Computed values

r2SCAN+rVV10 predicts that a surface O atom (bonded to Si, and to Hf of the adsorbate; 0.3 Å below the adsorbate-free surface's top heavy atom) beside the adsorbed product of the step O-Hf(NEtMe)3* + NH3 → O-Hf(NH2)(NEtMe)2* + HNEtMe (earlier: Hf(NEtMe)4 binds at O-H and loses NEtMe as HNEtMe) on OH-terminated α-cristobalite SiO₂(101) bearing 4.9 single Si–OH groups per square nanometer (adsorbed at a surface density of 0.61 × 10¹⁴ per cm²) (remark: the product may have lower forms) has a bond length O-Si of 1.59 Å and a bond length O-Hf (to the adsorbate) of 1.98 Å.